Measurements on Ga2O3 (C2/m) find a density of 5.95 g/cm³ (β) and a cohesive energy of 4.94 eV per atom (heats of formation). Calculations on β-Ga2O3 in C2/m with r2SCAN meta-GGA yield a density of 5.93 g/cm³, an energy above competing phases of -335 meV/atom and a cohesive energy of 4.93 eV/atom. With HSE06 hybrid DFT, we obtain for Na3Li3Lu4O9 in R3m a volume of 12.5 Å³ per atom. With DFT (PBEsol), we obtain for Ti5PS4(20-23) surface in P-6m2 a surface energy of 1.80 J/m². With HSE06 hybrid DFT, we obtain for Li2GaGeO3N in Pmn2_1 an energy of formation of -1.57 eV per atom. Calculations on In2O2F in Ibca with r2SCAN+rVV10 yield a width of the clear window above the lowest plasmon of 2.67 eV, a width of the hyperbolic range of photon energy of 0.00 eV, a chroma C* of 85, a lightness L* of 63, a redness a* of 31 and a yellowness b* of 79. Calculations on CoIrAl6(10-11) surface in P-6m2 (ISPIN = 1) with r2SCAN meta-GGA yield a surface energy of 1.48 J/m². Calculations on Sr2LaO3 in I4/mmm with r2SCAN+rVV10 yield a density of 5.94 g/cm³, an energy above competing phases of 49 meV/atom, a cohesive energy of 5.81 eV/atom and a states at Fermi level of 0.22 per eV per atom. Calculations on TaVCo2Si2 in Pmn2_1 with r2SCAN meta-GGA yield a volume of 12.4 Å³ per atom. Calculations on HfTi2O3 in P-6 with r2SCAN+U yield a net moment of 0.00 μB per atom. Calculations on TlBiS2 in R-3m (temperature: 600, bands: hse06, carriers: electrons, doping: 19) with strained cells' levels (r2SCAN, without spin-orbit coupling) yield an electrons' deformation potential of 4.2 eV. Calculations on Ti3V2O11 in C2/c with r2SCAN+U yield an energy of formation of -2.83 eV per atom. Calculations on NbV5O15 in Cm with r2SCAN meta-GGA yield a shear modulus of 33 GPa and a Young's modulus of 82 GPa. Calculations on Zr5Cu4(112) surface in I4/mmm with r2SCAN meta-GGA yield a work function of 3.43 eV. Calculations on Cs2GeICl3 in Pnma (window: 120 400) with r2SCAN meta-GGA (remark: with a line 99% as strong at 243 cm⁻¹) yield a strongest Raman line between 120 and 400 cm⁻¹ of 209 cm⁻¹. With r2SCAN+U, we obtain for CoAuO2 in R-3m a shear modulus of 77 GPa and a Young's modulus of 205 GPa. Calculations on SiAs2Te4 in R-3m with HSE06, intrinsic part, bands filled at 300 K yield a spin Hall conductivity in HSE06 of 1 ħ/e S/cm and a spin Hall conductivity in HSE06 with the spin along its own flow of 5 ħ/e S/cm. With G₀W₀@r2SCAN, we obtain for ScAg3 in I4/mmm a lifetime of electrons at 2 eV by G0W0 of 3.2 fs, an inelastic mean free path of electrons at 2 eV by G0W0 of 0.7 nm, an inelastic mean free path of electrons at 5 eV by G0W0 of 0.4 nm, a lifetime of holes at 2 eV by G0W0 of 5.0 fs and an inelastic mean free path of holes at 2 eV by G0W0 of 4.3 nm. Calculations on ZnIn2SnP4 in I-4 (temperature: 300) with Boltzmann equation in r2SCAN+rVV10 yield a mean lattice thermal conductivity in r2SCAN with dispersion forces at 300 K of 40.3 W/(m K), a lattice thermal conductivity in its worst direction at 300 K by the Boltzmann equation in r2SCAN of 38.30 W/(m K), a ratio of the best direction's lattice thermal conductivity to the worst's at 300 K by the Boltzmann equation in r2SCAN of 1.08, a mean width of the phonons, as a share of their frequency, at 300 K by the Boltzmann equation in r2SCAN of 0.33 % and a share of the lattice thermal conductivity that is tunnelling between modes at 300 K by the Boltzmann equation in r2SCAN of 0.14 %. With r2SCAN+D4, we obtain for SiB2C4SOClF27(102) surface in P1 a surface energy of 0.07 J/m². Calculations on CaB3O5(OH) in Pna2_1 with HSE06 hybrid DFT yield a calculated least direct gap of 7.60 eV. With r2SCAN+rVV10, we obtain for NbOCl2(100) surface in C2 an ionization potential of 6.28 eV. With Boltzmann equation in PET-MAD, on a structure that the potential relaxed and DFT didn't, we obtain for Ag2MgSiTe4 in Pmn2_1 (temperature: 300) a mean lattice thermal conductivity at 300 K by the Boltzmann equation in a learned potential of 1.10 W/(m K), a lattice thermal conductivity in its best direction at 300 K by the Boltzmann equation in a learned potential of 1.18 W/(m K), a lattice thermal conductivity in its worst direction at 300 K by the Boltzmann equation in a learned potential of 1.02 W/(m K), a ratio of the best direction's lattice thermal conductivity to the worst's at 300 K by the Boltzmann equation in a learned potential of 1.16, a mean lattice thermal conductivity with one isotope of each element at 300 K by the Boltzmann equation in a learned potential of 1.12 W/(m K) and a mean width of the phonons, as a share of their frequency, at 300 K by the Boltzmann equation in a learned potential of 2.99 %. With r2SCAN meta-GGA, we obtain for Ho3MgBi5 in P6_3/mcm a mean ε2 of the transitions between bands from 800 to 2500 nm of 31.6, a mean absorption of a small sphere in water from 700 to 1350 nm of 5.0 μm² per μm³ and a mean absorption of a small sphere in water from 400 to 700 nm of 12.2 μm² per μm³. Calculations on Mn2FeNiB2 in Fmm2 with r2SCAN meta-GGA yield a largest atomic moment of 2.51 μB, a magnetisation of 1.32 T, a size of the spin polarisation at Fermi level of 10 % and a lead of parallel spins over the best other order of 15 meV per magnetic atom. Calculations on ReOsB4 in Amm2 with Meep, on r2SCAN yield a contrast of the mask's dense lines of 96.5 % and a mask's difference in best focus between two pitches of 5.5 nm. Calculations on SiC in P-3m1 (temperature: 900, bands: hse06, carriers: holes, doping: 19) with strained cells' stresses (r2SCAN) yield a longitudinal modulus, as AMSET was given it of 473 GPa. With rev-vdW-DF2, we obtain for CsBi(CO3)2 in P-1 a density of 5.19 g/cm³ and an energy above competing phases of -34 meV/atom. With r2SCAN meta-GGA, we obtain for SrWMoO7 in P2_1/c (temperature: 300) a lattice thermal conductivity along c at 300 K by the Boltzmann equation in r2SCAN of 0.81 W/(m K). Calculations on ZnGa2GeAs4 in I-42m (carriers: electrons) with full matrix elements in PBEsol, on HSE06's bands yield an electron mobility from full matrix elements of 16000 cm²/(V s). With r2SCAN meta-GGA, we obtain for Mo2B(133) surface in Fddd a surface energy of 3.10 J/m². Calculations on Zn3In2As2Se2S in Imm2 with r2SCAN meta-GGA yield a shear modulus of 30 GPa and a Young's modulus of 77 GPa. With r2SCAN+rVV10, from the Fermi surface, we obtain for TiTeS in P3m1 a mean plasma frequency of 1.69 eV.